Simulation summary

orthorhombic copper sulphate (CuSO4) [Pnma] by DFT-LDA → ε(0) 16 [experimental value: static permittivity 10.3 (298 K, at 60 MHz)]